Y2BiSbO6 in R3; r2SCAN; theoretical E<sub>gap</sub> 3.64 eV
rubidium rhenium hydride (Rb<sub>3</sub>ReH<sub>6</sub>) in Fm-3m; SCAN; density of electronic states g(E) within roughly 0.2 eV on either side of the Fermi level 0.610 states/eV per atom; spin polarization near the Fermi level -100 %; max. atomic spin moment m<sub>s</sub> 1.882 μB
body-centered cubic La; r2SCAN; density of electronic states g(E) within roughly 0.2 eV on either side of the Fermi level 2.769 states/eV per atom; average Fermi velocity 2.958 10⁵ m/s
Hf2Ta7C6 in P1; r2SCAN; density of electronic states g(E) within roughly 0.4 eV on either side of the Fermi level 0.265 states/eV per atom
Sc2Te in P63mc; r2SCAN; atomic volume 26.5 Å³ per atom
MoPd<sub>2</sub> intermetallic in Immm; r2SCAN; length of lattice vector a 2.740 Å; b 3.949 Å; c 8.208 Å; mass density 11.55 g/cm³; average distance from each atom to its closest neighbor 2.725 Å
Ta3Ge in I-4; r2SCAN; length of lattice vector a 10.36 Å; c 5.161 Å; mass density 14.76 g/cm³; average distance from each atom to its closest neighbor 2.625 Å; shortest Ge nearest-neighbour distance 2.624 Å; longest Ge bond length in the first coordination shell 2.925 Å [measured: a = 10.36, c = 5.16 Å (high-temperature, Fe3P type), density 14.83 g/cm³ (Fe3P type, X-ray density, X-ray powder diffraction)]
SiC<sub>2</sub>N<sub>4</sub> in Pn-3m, under biaxial strain of +2% in the (001) plane; PBEsol (remark: doubtful); direction-averaged hole mass m<sub>h</sub> (harmonic mean) 0.873 m0